Computed values

Task: estimate the LDA result for the point defect Bi<sub>Pb</sub> (site 1 of 2) in rhombohedral Pb<sub>2</sub>ZrNbO<sub>6</sub> [R3m] (1 in 8) (remark: doubtful: a missing or small moment may come from starting with too little spin, or none).
Answer: N(E) within ~0.4 eV of E<sub>F</sub> 0.171 states/eV per atom

Task: estimate the optPBE-vdW result for the point defect V<sub>In</sub>[0] (9-fold site) in tetragonal PtIn<sub>5</sub> [I4/mcm] (24-atom cell) (remark: doubtful).
Answer: N(E) within ~0.4 eV of E<sub>F</sub> 0.360 states/eV per atom

Task: estimate the HSE06 result for rhombohedral Cu<sub>6</sub>Al(11-20) [R-3m] (6.5 Å film).
Answer: theoretical band gap 0.00 eV

Q: What does HSE06 give for Au substituting for Pt in Ti2Pt2InBi [Fdd2] (1 in 8)?
A: The theoretical E<sub>LUMO</sub> − E<sub>HOMO</sub> is 0.749 eV, the total magnetization of the cell is 1 Bohr magnetons and the largest atomic spin magnetic moment is 0.930 Bohr magnetons.

Q: What does r2SCAN+rVV10 give for the point defect In<sub>Co</sub>[0] in trigonal Zr<sub>3</sub>Co<sub>2</sub>In<sub>3</sub> [P31m] (24-atom cell, from the pure elements)?
A: The formation enthalpy is 0.57 eV.

Q: What does PBEsol give for a film with its surfaces parallel to the (110) planes of VFe<sub>2</sub>Pt<sub>3</sub> (about 8 Å thick ({110} on the underlying tetragonal axes), with Co for the outermost Fe) (remark: doubtful)?
A: The work function Φ is 4.92 eV.

Q: What does LDA give for the point defect As<sub>Si</sub> (next to 6 Si) in rhombohedral ordered Ge<sub>0.125</sub>Si<sub>0.875</sub> [R-3m] (1 in 28)?
A: The N(E) within ~0.4 eV of E<sub>F</sub> is 0.448 states/eV per atom.

Task: estimate the r2SCAN-L result for triclinic Al<sub>21</sub>Si<sub>2</sub>P<sub>10</sub>As<sub>9</sub> [P1] (middle pair) (remark: doubtful: it includes the strain energy of another functional's geometry).
Answer: pair binding energy (negative = bound) -0.081 eV